* CsRb2InBrCl3 (space group #6): r²SCAN (remark: doubtful: the cell and its end members may not have kept one structure) ΔE_mix vs. P2/m CsRb2InBr4 and P2/m CsRb2InCl4 4.813 meV per atom